Task: estimate the TASK result for NdBN3H3 (space group P6_3/m, #176) (remark: 4f levels left out).
Answer: TASK-calculated energy separation between the lowest direct gap and the fundamental gap 0.00 eV

Task: estimate the TASK result for Dy3(SeO3)4F (space group P63mc) (remark: 4f levels left out).
Answer: TASK-calculated energy separation between the lowest direct gap and the fundamental gap 0.01 eV

Task: estimate the TASK result for KBaScWO6 (space group P4_2/mmc, #131).
Answer: TASK-calculated energy separation between the lowest direct gap and the fundamental gap 0.00 eV

Task: estimate the TASK result for lanthanum tantalum oxynitride (space group Pna2_1, #33).
Answer: TASK-calculated energy separation between the lowest direct gap and the fundamental gap 0.02 eV